r2SCAN predicts that C on O's site next to N on O's site in α-quartz SiO2 (space group P3221) (charge +1, C1 symmetry, local vibrational mode: the highest of 2, mainly a stretch of N-C) (remark: its lab check passed, but had no case like this) has a harmonic wavenumber of 1390 cm⁻¹, a harmonic LVM frequency (defect nitrogen as ¹⁵N instead of ¹⁴N) of 1369 cm⁻¹ and a harmonic LVM frequency (defect carbon as ¹³C instead of ¹²C) of 1360 cm⁻¹.
transition-state theory on RPBE//r2SCAN+rVV10 gives the reaction NMe2* + H* → HNMe2 (ligand's removal by adsorbed hydrogen; following HNMe2 → NMe2* + H*) on clean Rh(111) (cell cross-section 0.99 nm² parallel to the surface) (remark: not checked against measurements; a higher saddle may lie on the way; its electronic state is in doubt; r2SCAN+rVV10's magnetism here may be an artefact; the products lie above the transition state) a log10[k(100 °C)/s⁻¹] of 2.3, a log10[k(200 °C)/s⁻¹] of 4.8, a log10[k(300 °C)/s⁻¹] of 6.5 and a log10[k(400 °C)/s⁻¹] of 7.6.
PBE0-D3(BJ)//ωB97X-D3(BJ) gives the gas-phase dissociative ionization e⁻ + Zr(vinyl)4 → Zr(vinyl)3 + C2H3⁺ + 2 e⁻ (remark: not checked against measurements) a minimum energy thermochemically required for the reaction at 0 K of 11.80 eV.
r2SCAN gives brittle cleavage parallel to the (0001) crystallographic plane of Al2O3 (space group R-3c, no. 167) (corundum structure, cleaved between layers 0.48 Å apart, both surfaces Al-terminated) a rigid-body separation energy E_sep at a crack opening of 1.05 Å of 4.641 J m⁻², a rigid-body separation energy E_sep at a crack opening of 1.4 Å of 5.851 J m⁻², a rigid-body separation energy E_sep at a crack opening of 1.9 Å of 6.903 J m⁻², a rigid-body separation energy E_sep at a crack opening of 2.6 Å of 7.586 J m⁻², a rigid-body separation energy E_sep at a crack opening of 3.6 Å of 7.910 J m⁻² and a rigid separation energy in the large-separation limit of 8.011 J m⁻².
HSE06 ΔSCF on r2SCAN+rVV10 geometries predicts that an N atom (bonded to 2 C and Ta; one of 2 alike) of intact adsorbed Ta(NMe2)5 on amorphous InGaZnO4 with a surface OH density of 6.9 nm⁻² (adsorbed at an areal density of 0.86/nm²) (remark: not checked against measurements; one small patch, and a learned potential made the glass; the surface is metastable, as it has a lower form; at best metastable, as a reacted form is lower) has a core-level N 1s binding-energy shift (relative to N bonded to 2 C and Ta in gaseous Ta(NMe2)5, 1.44, 1.45 and 2.03 Å from its heavy neighbours) of -0.61 eV.
HSE06 gives an O vacancy near the interface of Al2O3 on GaN(0001) (0.8 Å into the amorphous Al2O3 from interface 1, the Ga face, (0001), of GaN against Al2O3, total charge +1, reaction: H in the O vacancy → the vacancy + H on a nearby anion) (remark: one path at one site in one model; the products have a lower arrangement; not checked against measurements) an activation energy for the reverse reaction, Ea,r of 0.74 eV and a ΔE_rxn of 1.67 eV.
LDA + Kubo-Greenwood on PBEsol geometries predicts that randomly placed Al atoms on Ir sites in Al3Ir (space group P63/mmc) (6.2 per 100 lattice sites, or 25% of the Ir sites, atoms at rest, averaged over directions) (remark: not checked against measurements; the perfect host distorts too; the lattice partly rebuilt itself on relaxing; a cell changed shape, which a film might not allow) has a residual electrical resistivity of 125 μΩ·cm and a ρ_res/c (c = defect concentration) of 20 μΩ cm per % of sites.
RPBE on r2SCAN geometries predicts that Ge on Ru's site at the I1 stacking fault on (0001) in Ru (space group P63/mmc) (remark: not checked against measurements; the reference site may not be converged) has a ΔE_seg (site adjacent to the fault plane, nearest position, negative = segregation favored) of -0.305 eV.
r2SCAN+rVV10 predicts that wurtzite Al0.75Sc0.25N with La on 8.33% of the cation sites ((0001) film at 0% biaxial strain, one quasi-random Al32Sc12La4N48 cell) has a density of 3.809 g/cc, an effective polar optical phonon frequency in the plane normal to c of 551 cm⁻¹ and an effective polar phonon frequency for E ∥ c of 446 cm⁻¹.
PBE0-D3(BJ)/SMD//B3LYP-D4 gives W–O bond cleavage in WO2(OH)-OWO2OH (WO3 cluster model) by two HF molecules in aqueous solution (explicit solvation by 3 extra waters, 1 molar etchant in preassociated form, bond from metal to entering group formed first) (remark: this method missed its lab check; rough, as its top isn't a saddle; the metal has fewer neighbors than in many solids, so may react far more easily than its film; the metal may hold too few waters; ωB97M-V's barriers on metals are below measured ones; forms with a further bridge, which can be much lower, were left out) a Gibbs free energy barrier at 25 °C (largest rise from the reactants or any preceding minimum) of 50.8 kJ/mol and a log10 of the per-bond transition state theory rate in s⁻¹ at 25 °C with 1 M preformed etchant complex of 3.9.
harmonic transition-state theory on optB88-vdW//rev-vdW-DF2 predicts that the reaction CH2CHC* → CHCHC* + H* on Al-terminated Al3Ta(110) (remark: the same calculation in rev-vdW-DF2 missed its lab check on barriers) has a 200 °C forward rate constant, log10(k/s⁻¹) of 1.8, a 300 °C forward rate constant, log10(k/s⁻¹) of 3.7, a 400 °C forward rate constant, log10(k/s⁻¹) of 5.2 and a log10 of the reverse rate coefficient in s⁻¹ per surface site at 300 °C, for unit coverages of the reacting species of 5.1.
optB88-vdW//rev-vdW-DF2 gives the conversion of adsorbed HCOOH and adsorbed iodine into adsorbed HCOO and adsorbed HI on Cu(111) (remark: not checked against measurements) a ΔE of reaction with adsorbates at infinite separation of 1.16 eV.
r2SCAN gives H interstitial near the o-HfO2(100)/a-SiO2 interface (0.8 Å into the amorphous SiO2 from interface 2, bonded to 1 O at charge +1, bonded to 2 Hf at charge -1, Fermi level at the VBM of orthorhombic HfO2, against H2 molecules) (remark: one site in one model; the H stays a proton, with its electrons on the stack's own atoms; not checked against measurements) a defect formation energy in charge state 0 of 2.20 eV.
r2SCAN predicts that the B_Si-V_N complex in Si2N2O (space group Cmc2_1, no. 36) (charge 0, C1 symmetry, local vibrational mode: the 2nd highest of 2, mostly of atoms other than the defect's B, in a phonon gap) (remark: may lie within the host's longitudinal optical band) has a modal KE fraction (nearby Si, higher value of 2) of 0.25, a fraction of the mode's kinetic energy on one O atom 1.38 Å from the defect B atom of 0.22, a fraction of the mode's kinetic energy on one N atom 1.47 Å from the defect B atom of 0.10, a modal KE fraction (nearby Si, lower value of 2) of 0.10, a kinetic energy distribution (KED) fraction for the B atom in the defect of 0.09 and a fraction of the mode's kinetic energy on one N atom 1.49 Å from the defect B atom of 0.07.
binary-encounter-Bethe (BEB) theory on Hartree-Fock orbitals with an ωB97M-V threshold gives gaseous c-C6H12 (name: cyclohexane) a total electron ionization (EI) cross-section maximum of 15.6 Å².
PBE0-D3(BJ)//ωB97X-D3(BJ) predicts that the gas-phase dissociative ionization e⁻ + BMe(AsH3) → BMe⁺ + AsH3 + 2 e⁻ (remark: not checked against measurements; a ground state's spin is unsure) has a minimum energy thermochemically required for the reaction at 0 K of 8.70 eV.